Calculated properties

PaNbO5 (space group P2221) was studied in DFT (r2SCAN), where its minimum niobium–oxygen bond distance d_min equals 1.76 angstrom and its minimum protactinium–oxygen bond distance d_min equals 2.07 angstrom.
Ca2MgCu4Ge3 (space group No. 115) was studied in DFT (r2SCAN), where its minimum copper–germanium bond distance d_min equals 2.37 angstrom, its minimum magnesium–copper bond distance d_min equals 2.54 angstrom and its minimum calcium–germanium bond distance d_min equals 3.13 angstrom.
Within DFT (r2SCAN), CaPd3B (space group No. 11) is found to have a minimum palladium–boron bond distance d_min of 2.06 angstrom and a minimum calcium–palladium bond distance d_min of 2.84 angstrom.
Within DFT (r2SCAN), LaAm2N3 (space group C2/m) is found to have a minimum americium–nitrogen bond distance d_min of 2.46 angstrom and a minimum lanthanum–nitrogen bond distance d_min of 2.62 angstrom.
Mg3Pt7 (space group No. 12) was studied in DFT (r2SCAN), where its minimum magnesium–platinum bond distance d_min equals 2.71 angstrom.
CsNa2HgF6 (space group No. 12) was studied in DFT (r2SCAN), where its minimum mercury–fluorine bond distance d_min equals 2.09 angstrom, its minimum sodium–fluorine bond distance d_min equals 2.23 angstrom and its minimum cesium–fluorine bond distance d_min equals 2.97 angstrom.
BiCu(PO4)2 (space group P21/m) was studied in r²SCAN+U, where its minimum phosphorus–oxygen bond distance d_min equals 1.51 angstrom, its minimum copper–oxygen bond distance d_min equals 1.88 angstrom and its minimum bismuth–oxygen bond distance d_min equals 2.18 angstrom.
C17H11FN4O3S2 (space group P-1) was studied in r²SCAN+rVV10, where its minimum carbon–sulfur bond distance d_min equals 1.73 angstrom.
Within DFT (r2SCAN), Au7Al (space group No. 225) is found to have a minimum gold–aluminum bond distance d_min of 2.90 angstrom and a minimum Au–Au interatomic distance of 2.90 angstrom.
Within DFT (r2SCAN), KMgIrH6 (space group No. 149) is found to have a minimum iridium–hydrogen bond distance d_min of 1.66 angstrom, a minimum magnesium–hydrogen bond distance d_min of 2.04 angstrom and a minimum potassium–hydrogen bond distance d_min of 2.55 angstrom.
BaAu2Zn3 (space group No. 191) was studied in DFT (r2SCAN), where its minimum gold–zinc bond distance d_min equals 2.71 angstrom and its minimum barium–gold bond distance d_min equals 3.37 angstrom.
Within DFT (r2SCAN), V3NiAl2C (space group No. 227) is found to have a minimum vanadium–carbon bond distance d_min of 2.04 angstrom and a minimum nickel–aluminum bond distance d_min of 2.39 angstrom.